Formula & Space group & Case & experiment & Method & Remark & Result \\
\hline
Li$_4$CoF$_7$ & #1 & - & - & r2SCAN+U, with HSE06's ε∞ & - & largest g$_{33}$ over all crystal orientations 335.0 mV m/N; maximum thickness-extensional electromechanical coupling k_t² 15.0 %; maximum thickness-shear electromechanical coupling coefficient k² 18.3 %; maximum energy harvesting figure of merit e$_{31}$,f²/ε 6.5 GPa \\
La2NiZn & P21/m & - & - & r2SCAN meta-GGA & - & shear modulus G 11 GPa; Young's modulus E 29 GPa \\
zinc rhodate & #227 & - & band gap = 2.2 eV (spinel, approximate value), band gap = 2.1 eV (normal spinel, approximate; ligand-field gap) & HSE06 hybrid DFT & - & calculated E$_g$^dir 2.92 eV; calculated band gap with SOC 2.94 eV \\
La4GeAsTe2 & P2/m & - & - & r2SCAN meta-GGA & - & formation energy per atom -1.7 eV/atom \\
Ag$_3$MgF$_6$ & #14 & - & - & HSE06 hybrid DFT & - & calculated VBM–CBM gap 1.6 eV \\
BiZrRuO$_6$ & #149 & - & - & r2SCAN meta-GGA & without scattering by spins & BTE-calculated LTC along the a axis at 300 K using r2SCAN 2.13 W/m·K; BTE-calculated b-direction phonon thermal conductivity κ$_{ph}$ at 300 K in r2SCAN 2.13 W/m·K; κ$_L$ along c at 300 K (r2SCAN-BTE) 1.95 W/m·K; r2SCAN-BTE orientationally averaged lattice thermal conductivity at 300 K in the isotopically pure limit 2.08 W/m·K; LTC in the direction of easiest heat flow at 300 K from the phonon Boltzmann equation at the r2SCAN level 2.13 W/m·K \\
ordered Sc$_{1.5}$Al$_{0.5}$N & #194 & - & - & phonons alone in r2SCAN, at 300 K & - & electron MFP at 300 K (r²SCAN, incl. SOC correction if any) 6.3 nm; electron-phonon resistivity ρ$_e$-ph at T = 300 K 30.07 μΩ·cm \\
ordered Mg$_{0.2}$Zn$_{0.8}$Se & #156 & - & - & derived from AMSET without the carriers' screening of phonons (r2SCAN's bands fitted to HSE06's, with spin-orbit coupling), and from the phonons' Boltzmann equation (r2SCAN) & - & maximum n-type thermoelectric figure of merit at 600 K (κ$_L$ scaled from 300 K) 0.0318 \\
Sr$_3$In & #176 & - & - & DFT (PBEsol) & - & bulk modulus K 16 GPa \\
Al$_2$SnO$_4$ & #40 & - & - & HSE06, on the structure from r2SCAN, of the electrons alone, at long wavelengths & - & HSE06 birefringence 0.089; refractive index n (HSE06) 1.835 \\
Li$_3$TiIn$_4$ (110) surface & #123 & - & - & r2SCAN meta-GGA & - & surface energy per unit area 0.8 J m-2 \\
CaYO(BO3) & Pnma & - & - & r2SCAN meta-GGA & - & density ρ 3.77 g/cm³; formation energy with respect to competing phases -8 meV/atom; cohesion energy 6.78 eV/atom \\
ThRhCd$_2$ & #63 & - & - & r2SCAN, with independent particles & - & imaginary refractive index k of the film at 193 nm 1.97; 193 nm refractive index (RI) of the film 1.08 \\
La$_{10}$Sn$_4$O$_3$ & #139 & - & - & r2SCAN+rVV10 & - & ratio of the two largest principal plasma energies (smaller/larger) 1; fraction of incident solar radiation absorbed by a flat surface 48 %; visible light transmittance of a film 200 nm thick 0.00 %; plasmonic figure of merit −ε′/ε″ at 555 nm 0.08; reflectance at 555 nm 47 %; polarised reflectance contrast ΔR at 555 nm 0 points \\
AgMg2GaTe4 & I-42m & (110) surface & - & r2SCAN meta-GGA & - & surface energy per unit area 0.3 J m-2 \\
MgCdSe2 & P-4m2 & - & - & phonons at Γ and the response to a field (r2SCAN) & - & ε$_s$ (AMSET input) 8.1; effective polar optical phonon energy 29 meV \\